Computed values

Formula, Space group, System, Functional, Remark, Result
the aqueous cleavage of the Si-Sn bond of SiF3-SnH3 (a cluster model of SiGeSn) by water, -, "3 further explicit waters, in pure water, associative path", ωB97M-V/C-PCM//B3LYP-D4, this method missed its lab check, "Gibbs energy barrier at 25 °C (largest rise from the reactants or any minimum reached first) 66.6 kJ/mol; log10 of the Eyring rate per bond in s⁻¹ (25 °C, in pure water) 1.1"
a-InGaZnO (In:Ga:Zn = 3:1:1), -, "O atom (bonded to 2 In and 2 Ga at 1.83 to 2.38 Å), pristine, quenched model 1", HSE06 on r2SCAN geometries, such values missed their lab check; a learned potential made the glass, quadrupole coupling C_Q of ¹⁷O 2.16 MHz
"reaction Si(OH)F2-SiH3 + OH⁻ (Si-Si cleavage, aqueous, Si cluster model)", -, "associative attack at 1 molar etchant, with 3 more water molecules included explicitly", PBE0-D3(BJ)/SMD//B3LYP-D4, this method missed its lab check, "Gibbs energy barrier at 25 °C (largest rise from the reactants or any minimum reached first) 50.1 kJ/mol; log10 of the Eyring rate per bond in s⁻¹ (25 °C, 1 mol/L of etchant) 4.0"
alpha-tellurium(IV) oxide, -, Si_O, DFT (r2SCAN), this charge state isn't settled, "distance from the Si atom to its nearest neighbour, O (charge -1) 1.61 Å; displacement of the Si atom from the lattice site (charge -1) 1.90 Å"
zincblende GeSi, -, "Se_Ge, Δμ_i = 0 for all elements, relative to the elemental phases", r2SCAN with HSE06 band edges, not checked against measurements, formation energy with Fermi level in mid gap 1.59 eV; most stable charge with Fermi level in mid gap 1 e
4H-carborundum, #186, "(Vac_C–P_C) defect complex, 4H polytype, charge +2, spin 1/2, on the quasi-cubic site of C and the quasi-cubic site of C, about C1 symmetry, nucleus: Si with 2 C at 1.87 Å, 1 P at 2.21 Å and 1 Si at 2.63 Å, 3.23 Å from the atom with the most spin", DD-PBE0 on HSE06 geometries, -, net spin on the atom (in its Voronoi cell) 0.127 electrons
"MoSe2 (2H polytype, P63/mmc) containing 6.7×10²⁰ Ta atoms per cm³ on 4.17% of its Mo lattice sites", -, "bulk layered host at its undoped r2SCAN+rVV10 lattice constants, regularly spaced neutral dopants, without spin-orbit effects", HSE06 on r2SCAN+rVV10 geometries, not checked against measurements, number of free holes per dopant 1; calculated band gap of the undoped host 1.388 eV
the gas-phase reaction Al(OEt)3 → AlH(OEt)2 + MeCHO, -, -, PBE0-D3(BJ), not checked against measurements, reaction enthalpy at 298 K 188.5 kJ/mol; reaction entropy at 298 K and 1 bar 178 J/(mol K)
reaction intermediate for Si–Ge bond cleavage by OH⁻ in the SiGe cluster model SiH2(OH)-Ge(SiH3)3 in aqueous solution, -, "3 further explicit waters, etchant at 1 mol/L, direct path with no adduct; at this point: with the bond broken and a new group on the center", B3LYP-D4/C-PCM, -, Si-Ge distance (bond to the leaving group) 4.069 Å
OH-terminated α-cristobalite SiO2(101) bearing 4.9 single Si–OH groups per square nanometer, -, "N atom (in C6H18HfMgN3O; bonded to 2 C, Hf and Mg) of the adsorbed product of the step Mg-O-H* + Hf(NMe2)4 → Mg-O-Hf(NMe2)3* + HNMe2 (earlier: MgCp2 binds at O-H and loses Cp as CpH, then H2O replaces the grafted group's Cp with OH, releasing CpH), coverage = 0.61/nm2", HSE06 ΔSCF on r2SCAN+rVV10 geometries, "its lab check passed, but had no case like this; the product may have lower forms", "core-level N 1s binding energy (from the vacuum level of the adsorbate-free surface, calibrated to one measured line) 404.04 eV"
Pt5Ga3, Cmmm, "r2SCAN structure, axes c < a < b", DFT (PBEsol), the lattice has imaginary phonons at 295 K in one or more functionals, ballistic conductance per area (across the (001) plane) 0.545 ×10¹⁵ S/m²; ballistic conductance per area (across the (100) plane) 0.654 ×10¹⁵ S/m²; ballistic conductance per area (across the (010) plane) 0.310 ×10¹⁵ S/m²; ballistic conductance per area (across the (110) plane) 0.525 ×10¹⁵ S/m²; ballistic conductance per area (across the (101) plane) 0.555 ×10¹⁵ S/m²; ballistic conductance per area (across the (011) plane) 0.513 ×10¹⁵ S/m²
amorphous InGaZnO4 of low density (5.24 g/cm³), -, "O atom (bonded to 1 In and 2 Ga; 3.12 Å from the defect) at an O vacancy holding one H (charge +1; as H on metal; the missing O was bonded to 2 In and 2 Zn; nearest metals In at 2.0 Å, Zn at 2.2 Å, In at 2.2 Å, Zn at 2.3 Å and Ga at 3.4 Å)", HSE06 on r2SCAN geometries, such values missed their lab check; a learned potential made the glass, quadrupole coupling C_Q of ¹⁷O 5.24 MHz
F⁻ + SnFI⁺ ion-pair channel of gas-phase SnF2I under electron impact, -, -, CCSD(T)//ωB97X-D3(BJ), not checked against measurements, thermochemical threshold energy at 0 K 8.81 eV
surface reaction CH2CH2CHC_ads → CHCH2CHC_ads + H_ads on single-crystal Ru(0001), -, -, rev-vdW-DF2, -, C-H distance in the transition state (breaking bond) 1.56 Å; magnitude of the transition state's imaginary frequency (rigid slab) 818 cm-1; net Bader charge on the adsorbate in the transition state -0.77 e; zero-point correction to the forward barrier -0.12 eV
"MgO(100), starting from the clean surface, with 2.8 O per nm² each exchanged for 2 F", -, "removal of one surface atom as MgF2(g), in-plane supercell area: 1.41 nm2", r2SCAN+rVV10, "not checked against measurements; a rebuilt layer, which a real surface needn't reach; an upper bound", "removal energy (at the easiest site found, with any ligands taken from the surface) 5.33 eV"
amorphous In-Ga-Zn oxide (In:Ga:Zn = 1:3:2), -, "Zn atom (bonded to 5 O; 2.73 Å from the defect) at an O vacancy holding one H (charge -1; as H on metal; the missing O was bonded to 1 In and 3 Ga; nearest metals Ga at 1.8 Å, Ga at 2.2 Å, In at 2.2 Å, Ga at 2.4 Å and Ga at 3.0 Å)", HSE06 on r2SCAN geometries, "such values missed their lab check; a learned potential made the glass; metals trap two of the electrons, and in HSE06 such forms are almost never as stable as charge +1; includes a lasting rearrangement of the glass", quadrupole coupling C_Q of ⁶⁷Zn -20.9 MHz
aqueous complexation reaction [Bi(H2O)8]³⁺ + F⁻ = [BiF(H2O)7]²⁺ + H2O, -, -, PBE0-D3(BJ)/SMD//B3LYP-D4 with no outer waters, the same calculation in ωB97M-V/SMD missed its lab check; the method's mean absolute error on like measurements is 8.8 log units, log10 of the binding constant at 25 °C 20.9
H3PO4-assisted hydrolysis of the Si–O bond in the SiO2 cluster model Si(OH)F2-OSi(OH)3 in aqueous solution, -, "associative attack at 1 molar etchant, with 3 more water molecules included explicitly", PBE0-D3(BJ)/SMD//B3LYP-D4, this method missed its lab check; the change with temperature is unreliable, "log10 of the Eyring rate per bond in s⁻¹ (80 °C, 1 mol/L of etchant) 3.2; log10 of the Eyring rate per bond in s⁻¹ (160 °C, 1 mol/L of etchant) 2.7"
dissociative ionization of gaseous Rh(C2H4)2 by electron impact to give Rh(C2H4) + C2H4⁺ + 2 e⁻, -, -, CCSD(T)//ωB97X-D3(BJ), not checked against measurements, thermochemical threshold energy at 0 K 11.92 eV
bare Cu(111), -, "inhibitor layer of methoxytrimethylsilane (bound by SiMe3(OMe) → SiC4H11O* + ½ H2), 1.48 nm² cell", RPBE//r2SCAN+rVV10, r2SCAN+rVV10 missed its lab check on layers' densities and losses; the full layer is bonded otherwise than a lone molecule; the full layer is unfavourable at 200 °C and 100 Pa; this layer may not form, saturation coverage (until sites run out or further molecules gain over 0.5 eV less than the first) 2.7 molecules per nm²
H12Si108 model of a-Si:H with 10% H, -, "one HCl molecule, guest in the most stable position of one cell, its centre 2.2 Å from the nearest atom of the empty glass, nearest guest–host pair H–H at 2.34 Å", rev-vdW-DF2 on r2SCAN+rVV10 geometries, "not checked against measurements; a learned potential made the glass; for the intact gas, which may also react with the glass", "solution energy (from the free gas, negative if bound) 0.00 eV"
α-ThSi2-type lanthanum disilicide, #141, r2SCAN-relaxed structure, LAK, -, "product ρλ of resistivity and mean free path (constant mean free path, along a) 14.1 ×10⁻¹⁶ Ω m²; product ρλ of resistivity and mean free path (constant mean free path, along c) 15.9 ×10⁻¹⁶ Ω m²; product ρλ of resistivity and mean free path (constant mean free path, from the conductivity's mean over directions) 14.7 ×10⁻¹⁶ Ω m²"
bare Mo(110) versus amorphous SiO2 with 4.1 OH per nm², -, "initial uptake of Mo(CO)6 with no inhibitor, precursor at 10 Pa", transition-state theory on r2SCAN+rVV10 (no better than guessing on published processes), "this method missed its lab check on sticking probabilities; first steps on ideal surfaces, not a film's selectivity; one patch of a glass that a learned potential made; the slab has a lower form; this approach missed its lab check on selectivity; uptake on Mo(110) may be too high", log10 of the uptake rate on Mo(110) over that on SiO2 (150 °C) 9.9; log10 of the uptake rate on Mo(110) over that on SiO2 (250 °C) 8.8; log10 of the uptake rate on Mo(110) over that on SiO2 (350 °C) 8.1
clean tungsten (110) surface, -, "reaction HfCp(NMe2)3 → C11H22HfN3* + H* (by C-H scission; HfCp(NMe2)3 = (cyclopentadienyl)tris(dimethylamido)hafnium) at a full inhibitor layer of hexafluoroacetylacetone (enol) (bound by Hhfac → C5HO2F6* + ½ H2; 2.0 per nm²), less one molecule per cell,, A = 1.48 nm², P = 10 Pa", transition-state theory on optB88-vdW//r2SCAN+rVV10, not checked against measurements; an unconfirmed saddle; assumes that the H is carried off; with estimated vibrations, "log10 of the net rate per site in s⁻¹, ignoring competing reactions (150 °C) -0.6; log10 of the net rate per site in s⁻¹, ignoring competing reactions (250 °C) 2.0; log10 of the net rate per site in s⁻¹, ignoring competing reactions (350 °C) 3.4"
gas-phase reaction Ti(NMe2)2(OH)2 → Ti(NMe2)(OH)2 + NMe2, -, -, r2SCAN-D4//PBE0-D3(BJ), not checked against measurements, bond dissociation enthalpy at 298 K 300.0 kJ/mol
Σ27 (552)[1-10] symmetric tilt grain boundary in fcc Ir, -, -, PBEsol + SOC + Landauer transport, the same calculation in r2SCAN missed its lab check, specific resistance 0.689 fΩ m²; mean electron reflection probability 56.5 %; Landauer conductance per area 0.8210 ×10¹⁵ S/m²
interstitial Na in amorphous AlN, -, "q = +1, E_F = E_g/2 above the VBM, average of the lowest-energy sites of all cells", DFT (r2SCAN), not checked against measurements; a learned potential made the glass; the glass settled further in some cells, solution energy (against bulk Na) 0.18 eV; solution energy (against a free Na atom) -0.90 eV
sapphire (aluminium oxide), -, "Cu_i, Δμ_i = 0 for all elements, relative to the elemental phases", rev-vdW-DF2 with HSE06 band edges, a lower state may be missing; not checked against measurements, formation energy with Fermi level in mid gap 5.89 eV; most stable charge with Fermi level in mid gap 1 e
amorphous GaZnO_x (Ga/Zn = 1/5), -, "O atom (bonded to 4 Zn; to 5 Zn without the defect; 3.42 Å from the defect) at an O vacancy (charge 0; the missing O was bonded to 1 Ga and 2 Zn; nearest metals Ga at 1.6 Å, Zn at 1.6 Å, Zn at 1.7 Å, Zn at 3.2 Å and Ga at 3.3 Å)", LAK on r2SCAN geometries, such values missed their lab check; a learned potential made the glass, quadrupole coupling C_Q of ¹⁷O -1.80 MHz
amorphous InGaO_x (In/Ga = 1/2), -, "O atom (bonded to 2 In and 1 Ga; 2.60 Å from the defect) at an O vacancy (charge +2; the missing O was bonded to 4 In; nearest metals In at 2.0 Å, In at 2.2 Å, In at 2.5 Å, Ga at 3.2 Å and In at 3.5 Å)", DFT (r2SCAN), such values missed their lab check; a learned potential made the glass; includes a lasting rearrangement of the glass, quadrupole coupling C_Q of ¹⁷O 4.69 MHz; field-gradient asymmetry η 0.19
gas-phase reaction ZnPh2 → ZnPh + Ph, -, -, CCSD(T)//PBE0-D3(BJ), not checked against measurements, bond dissociation enthalpy at 298 K 364.5 kJ/mol
"bare Al(110) following oxygen adsorption, 4.4 × 10¹⁴ cm⁻² O added", -, "reaction 1/2 O2(g) → O(surface), in-plane supercell area: 0.90 nm2", RPBE//r2SCAN+rVV10, "r2SCAN+rVV10 missed its lab check; a rebuilt layer, which a real surface needn't reach", mean reaction energy (from zero up to this coverage) -3.94 eV; mean reaction energy (from 2.2 per nm² up to this coverage) -4.21 eV